[vdW-DF-cx] Mg-Ti-Rh compound MgTi₂Rh₃ (space group P4/mmm): density of states within about 0.4 eV of the Fermi energy = 0.782 states/eV per atom